Computed values

A neutral tellurium-site vacancy in Y8CTe3S3 in R-3m (supercell size: 30 atoms) was studied in LDA, where its N(E) within ~0.4 eV of E_F equals 0.512 states/eV per atom.
Within PBEsol, a neutral Ba interstitial in Ba2AgZn3Sn4 in P-4m2 (30-atom cell) is found to have a N(E) within ~0.4 eV of E_F of 0.346 states/eV per atom.